Task: estimate the r2SCAN result for WIr3Si4 (P21/m).
Answer: formation energy -0.58 eV per atom

Task: estimate the HSE06 result for BeMnAl₂O₆ (Pna2₁, orthorhombic).
Answer: formation energy -2.65 eV per atom

Q: What does r2SCAN give for CaGeO₄ (P1, triclinic)?
A: The formation energy is -2.05 eV per atom.

Task: estimate the r2SCAN+rVV10 result for CoNi₂Zn₂P₂S₂ (R3m, rhombohedral).
Answer: formation energy -0.57 eV per atom

Task: estimate the r2SCAN result for GaB (Cccm, orthorhombic).
Answer: formation energy 0.07 eV per atom

Task: estimate the r2SCAN result for LaNb₂O₆ (C2/m, monoclinic).
Answer: formation energy -3.14 eV per atom

Q: What does r2SCAN give for Al2RhO5 (P-1)?
A: The formation energy is -2.29 eV per atom.

Q: What does r2SCAN give for CaRuSiSe₅ (Pca2₁, orthorhombic)?
A: The formation energy is -0.88 eV per atom.

Q: What does r2SCAN give for HfMoCo5Zn2Sn (C2/m)?
A: The formation energy is -0.08 eV per atom.

Q: What does r2SCAN give for In3WO6 (C2221)?
A: The formation energy is -1.82 eV per atom.

Task: estimate the PBEsol result for PdSnGe (Pmn2₁, orthorhombic).
Answer: formation energy -0.31 eV per atom

Q: What does r2SCAN give for ZrTa₂Zn (P4/mmm, tetragonal)?
A: The formation energy is -0.04 eV per atom.

Q: What does r2SCAN give for SnSi₆ (P6₃/mmc, hexagonal)?
A: The formation energy is 0.21 eV per atom.

Task: estimate the r2SCAN+U result for Fe₃O₄ (C2/m, monoclinic).
Answer: formation energy -1.63 eV per atom
Experiment gives Fe3O4 (magnetite, Fd-3m) a formation enthalpy of -1120.9 kJ/mol, or -1.6596 eV/atom (298.15 K).

Q: What does r2SCAN+rVV10 give for PdZrF₈ (Pca2₁, orthorhombic)?
A: The formation energy is -2.70 eV per atom.

Q: What does r2SCAN give for La₂ScNiPt₂C₄ (Pm, monoclinic)?
A: The formation energy is -0.56 eV per atom.

Q: What does HSE06 give for BiTaO₄ (Pnna, orthorhombic)?
A: The formation energy is -2.26 eV per atom.

Task: estimate the r2SCAN+U result for NiSc2O4 (P4122).
Answer: formation energy -3.07 eV per atom

Q: What does r2SCAN give for CaFeZnAs2 (P4/nmm)?
A: The formation energy is -0.62 eV per atom.

Q: What does r2SCAN give for K₃(TeO₃)I (P3, trigonal)?
A: The formation energy is -1.58 eV per atom.

Q: What does r2SCAN give for CoAl2Si (C2/m)?
A: The formation energy is -0.14 eV per atom.

Q: What does r2SCAN give for Sc₁₀Ti₁₃N₂₇ (Cm, monoclinic)?
A: The formation energy is -1.86 eV per atom.

Q: What does r2SCAN give for MgNb (P21/m)?
A: The formation energy is 0.03 eV per atom.

Q: What does r2SCAN give for NaY₃Fe₄Sn₁₂ (Pm-3n, cubic)?
A: The formation energy is -0.20 eV per atom.

Task: estimate the r2SCAN result for CuZn₃O₃ (Pmm2, orthorhombic).
Answer: formation energy -1.36 eV per atom

Task: estimate the r2SCAN result for Nb₅CuB₃ (C2/m, monoclinic).
Answer: formation energy -0.55 eV per atom

Task: estimate the r2SCAN result for Ti₄Cu₈Al₃Sb (Pm-3m, cubic).
Answer: formation energy -0.24 eV per atom

Task: estimate the r2SCAN+rVV10 result for Cd₄SnAs₄ (P-43m, cubic).
Answer: formation energy -0.01 eV per atom

Task: estimate the r2SCAN result for Re₂Co₂₁B₆ (Fm-3m, cubic).
Answer: formation energy -0.10 eV per atom

Task: estimate the r2SCAN result for Na₂TcPb (P-6m2, hexagonal).
Answer: formation energy -0.12 eV per atom

Task: estimate the r2SCAN result for Sr₂FeCo₃Si₄ (Cm, monoclinic).
Answer: formation energy -0.40 eV per atom

Task: estimate the r2SCAN result for Ca₂SbN₃ (C2/m, monoclinic).
Answer: formation energy -0.66 eV per atom